LiMnO6P (P4_2/m, #84) was studied in hybrid DFT (HSE06), where its magnetic moment per atom equals 0.0 Bohr magnetons per atom.
Within DFT (r2SCAN), Li2GeO3 (Imm2, #44) is found to have a magnetic moment per atom of 0.0 Bohr magnetons per atom.
Within DFT (r2SCAN), NbMg2N3 (Cc, #9) is found to have a density ρ of 4.82 g/cm3, a signed distance to the hull of all other phases (positive above) of 17 meV/atom and a cohesive energy of 5.26 eV per atom.
CaRbAs (P4/nmm, #129) was studied in DFT (r2SCAN), where its density ρ equals 3.16 g/cm3.
BeV2O6 (P-1) was studied in DFT (r2SCAN), where its density ρ equals 1.77 g/cm3, its signed distance to the hull of all other phases (positive above) equals 5 meV/atom and its cohesive energy equals 5.91 eV per atom.
Within DFT-PBE, Pb2Rb2S3 (C2/m, #12) is found to have a formation energy from the elements of -0.7 eV per atom.
Within DFT (r2SCAN), SrGeIrO6 (P312) (remark: the magnetic order is undecided) is found to have a largest atom-resolved magnetic moment of 1.08 Bohr magnetons and a magnetisation μ0M of 0.00 T.
Within r2SCAN+rVV10, K4HfMn2As4 (I-42m) is found to have a magnetic moment per atom of 0.0 Bohr magnetons per atom.
Ti2MgH7 (Immm, #71) was studied in DFT (r2SCAN), where its volume per atom equals 7 Å³ per atom.
Within hybrid DFT (HSE06), Ba2HfSnO6 (Fm-3m) is found to have a calculated minimum direct energy gap of 5.91 eV, a calculated band gap in the presence of spin-orbit coupling of 5.91 eV, a density ρ of 7.78 g/cm3 and a signed distance to the hull of all other phases (positive above) of -8 meV/atom.
Within r2SCAN+U, VBa2F6 (I4/mmm, #139) is found to have a magnetic moment per atom of 0.0 Bohr magnetons per atom.
Cs2CrSe2 (Immm) was studied in DFT (r2SCAN), where its density ρ equals 4.65 g/cm3, its signed distance to the hull of all other phases (positive above) equals -14 meV/atom and its cohesive energy equals 3.10 eV per atom.